Simulation summary

Compound & Symmetry & Case & Method & Result \\
\hline
CaAg2Te2 & P-3m1 & - & HSE06 with spin–orbit coupling & intrinsic σ/τ along the a axis at 900 K 0.00016 ×10¹⁸ per Ω m s; intrinsic c-axis conductivity per unit relaxation time (σ$_c$/τ) at T = 900 K 0.00024 ×10¹⁸ per Ω m s \\
W$_3$MoTe$_2$Se$_6$ & P-6m2 & T = 300 K & r²SCAN+rVV10 & frequency at 50% cumulative lattice thermal conductivity for 100 nm grains 79 cm-1; frequency at 90% cumulative lattice thermal conductivity for 100 nm grains 118 cm-1 \\